Calculated properties

Task: estimate the result of a mean-field microkinetic model on optB88-vdW//rev-vdW-DF2 (worse than guessing on published processes) for thermal ALD of Mo5Si3 on Si-terminated Mo5Si3(110) using Mo(CO)6 and then SiH4 (doses: 10 Pa for 2 s then 100 Pa for 10 s, with 5 s purges) (remark: this model missed its lab check; growth from the precursor alone may be false; the model has no sink for the precursor's carbon, so any that stays limits growth; no growth of Mo5Si3, with solid SiC favoured; that may be false, as this functional puts deposition too far uphill).
Answer: net growth per cycle of molybdenum at a deposition temperature of 100 °C 0.00 atoms/nm², net growth per cycle of silicon at a deposition temperature of 100 °C 0.00 atoms/nm², net growth per cycle of molybdenum at a deposition temperature of 200 °C 0.0083 atoms/nm² and net growth per cycle of silicon at a deposition temperature of 200 °C 0.017 atoms/nm²

Task: estimate the result of a mean-field microkinetic model on rev-vdW-DF2 (worse than guessing on published processes) for thermal ALD of MoSi2 on Si-terminated tetragonal MoSi2(112) from MoH2Cp2, then Si3H8 (doses: 10 Pa for 2 s then 100 Pa for 10 s, with 5 s purges) (remark: this model missed its lab check; growth from the precursor alone may be false; the model has no sink for the precursor's carbon, so any that stays limits growth; saturation is unsure, as dense layers rebuild the surface; no growth of MoSi2; that may be false, as this functional puts deposition too far uphill).
Answer: net growth per cycle of molybdenum at a deposition temperature of 100 °C 0.00 atoms/nm², net growth per cycle of silicon at a deposition temperature of 100 °C 0.00 atoms/nm², net growth per cycle of molybdenum at a deposition temperature of 200 °C 0.00 atoms/nm² and net growth per cycle of silicon at a deposition temperature of 200 °C 0.00 atoms/nm²

Q: What does a mean-field microkinetic model on rev-vdW-DF2 (worse than guessing on published processes) give for Mo thermal ALD on Mo(111) with MoCl5 as the precursor and Al(CH3)3 as the co-reactant (doses: 10 Pa for 2 s then 100 Pa for 10 s, with 5 s purges) (remark: this model missed its lab check; saturation is unsure, as dense layers rebuild the surface; no growth of Mo, with solid C favoured; that may be false, as this functional puts deposition too far uphill)?
A: The net growth per cycle of molybdenum at a deposition temperature of 100 °C is 0.00 atoms/nm², the net growth per cycle of molybdenum at a deposition temperature of 200 °C is 0.00 atoms/nm², the net growth per cycle of molybdenum at a deposition temperature of 300 °C is 0.00 atoms/nm² and the net growth per cycle of molybdenum at a deposition temperature of 400 °C is 0.00 atoms/nm².